Relaxed structures from a DFT study of La on Hf's site next to Si on Hf's site in HfO2 (Pca21)

They can include metastable forms, forms that only their symmetry keeps from distorting, and reference structures, such as a clean host or a free molecule. Many lattices were held, and may come from another functional. Learned potentials proposed many of the starting structures, and made any amorphous part.

A supercell with the defect (46 Hf, 1 La, 96 O and 1 Si atoms, net moment 1 μB), relaxed in HSE06:
144
Lattice="-5.2461 -10.0602 5.0588 -5.2461 5.0301 -10.1176 5.2461 -5.0301 -10.1176" pbc="T T T"
Hf -0.178 -1.197 -17.703
O -1.384 -4.821 -16.441
O -1.406 0.178 -16.415
O -0.692 -2.164 -15.877
Hf -2.399 -6.179 -15.166
Hf 0.179 -3.856 -15.177
Hf -2.445 -1.185 -15.147
O -3.792 -5.2 -13.889
O -1.181 -4.826 -13.892
O -3.839 -0.168 -13.912
O -1.222 0.212 -13.908
O -1.883 -7.208 -13.37
O -1.917 -2.164 -13.368
O 0.712 -2.852 -13.348
O -4.497 -2.818 -13.334
O -4.487 -7.811 -13.143
Hf 2.425 -3.862 -12.698
Hf -0.179 -1.147 -12.658
Hf -2.794 -8.894 -12.637
Hf -0.178 -6.206 -12.626
Hf -5.394 -6.121 -12.575
Hf -2.778 -3.836 -12.615
Hf -2.808 1.187 -12.628
O 3.7 -4.921 -11.452
O -4.028 -10.261 -11.399
O -1.386 -9.893 -11.416
O -4.038 -5.196 -11.35
O 1.165 -5.122 -11.38
O -1.437 -4.859 -11.363
O -4.05 -0.183 -11.378
O -1.457 0.174 -11.381
O -3.287 -7.931 -10.761
O -5.98 -7.192 -10.841
O -0.703 -7.192 -10.821
O -3.322 -2.859 -10.81
O -5.95 -2.166 -10.842
O -0.697 -2.181 -10.849
O -3.335 2.156 -10.809
O 1.94 -2.783 -10.636
Hf 0.17 -8.896 -10.155
Hf -2.462 -11.229 -10.145
Hf -5.082 -8.888 -10.146
Hf -2.462 -6.218 -10.082
Hf 2.763 -6.235 -10.1
Hf 0.117 -3.863 -10.08
Hf -5.081 -3.833 -10.079
Hf -2.444 -1.173 -10.109
Hf -5.078 1.181 -10.105
O -3.867 -10.26 -8.911
O -1.26 -9.857 -8.913
O -3.813 -0.186 -8.851
O -1.129 0.132 -8.868
O -6.465 0.168 -8.857
O 1.344 -5.277 -8.846
O -3.851 -5.211 -8.843
O 3.897 -4.945 -8.774
O -6.469 -4.84 -8.841
O -1.235 -4.848 -8.837
O -4.563 -7.855 -8.354
O -1.923 -12.216 -8.309
O 0.689 -7.924 -8.31
O 3.329 -7.277 -8.317
O -7.186 -7.183 -8.301
O -1.932 -7.181 -8.268
O -4.537 -2.853 -8.292
O 0.706 -2.91 -8.257
O -7.154 -2.175 -8.333
O -1.915 -2.192 -8.305
O -4.535 2.153 -8.287
Hf -0.222 -11.12 -7.654
Hf -2.901 -8.872 -7.618
Hf 2.433 -8.916 -7.58
Hf -5.434 -6.184 -7.578
Hf -0.193 -6.244 -7.57
Hf 2.407 -3.967 -7.554
Hf -2.804 -3.871 -7.569
Hf -8.054 -3.849 -7.587
Hf -5.415 -1.169 -7.582
Hf -0.183 -1.228 -7.569
Hf -2.78 1.166 -7.585
O -4.141 -10.104 -6.464
O -1.233 -9.557 -6.432
O -9.207 -5.29 -6.407
O 1.224 -10.29 -6.312
O -4.035 -5.209 -6.323
O 1.223 -5.238 -6.316
O -6.638 -4.816 -6.322
O -1.399 -4.839 -6.319
O -4.016 -0.19 -6.326
O -1.394 0.179 -6.335
O -3.34 -7.85 -5.805
O 1.937 -7.902 -5.777
O -5.972 -7.213 -5.804
O -3.313 -2.872 -5.764
O 1.912 -2.863 -5.79
O -8.462 -2.787 -5.83
O -0.704 -2.167 -5.775
O -5.895 -2.137 -5.768
O -3.315 2.152 -5.775
O -1.217 -11.518 -5.704
O -0.668 -7.167 -5.717
La 0.017 -13.708 -5.069
Hf -5.073 -8.882 -5.113
Hf -7.728 -6.173 -5.071
Hf -2.441 -6.205 -5.056
Hf -5.08 -3.853 -5.05
Hf -2.451 -1.18 -5.057
Hf 0.214 -8.889 -4.999
Hf 0.174 -3.859 -5.045
Si -2.591 -11.62 -4.714
O -3.607 -10.468 -4.019
O -9.076 -5.236 -3.766
O -3.845 -5.24 -3.802
O -6.452 -4.871 -3.806
O -1.217 -4.828 -3.795
O -3.836 -0.195 -3.797
O -1.235 0.212 -3.814
O -1.131 -9.775 -3.678
O -1.884 -12.321 -3.371
O -4.499 -7.995 -3.275
O -7.132 -7.238 -3.262
O 0.699 -2.841 -3.253
O -1.919 -2.179 -3.269
O -1.925 -7.171 -3.225
O -4.538 -2.865 -3.24
Hf -2.73 -8.917 -2.577
Hf -5.404 -6.249 -2.554
Hf -0.174 -6.186 -2.523
Hf -2.799 -3.868 -2.545
Hf -0.188 -1.165 -2.523
O -4.022 -10.244 -1.376
O -4.026 -5.233 -1.286
O -1.414 -4.829 -1.266
O -1.427 -9.87 -1.216
O -3.33 -7.903 -0.71
O -5.944 -7.204 -0.729
O -3.353 -2.858 -0.749
O -0.711 -2.161 -0.708
Hf -2.462 -11.242 0.019
Hf -5.069 -8.893 -0.028
Hf -2.442 -6.217 -0.012
O -3.868 -10.209 1.194
O -3.874 -5.234 1.242
O -4.608 -7.873 1.922
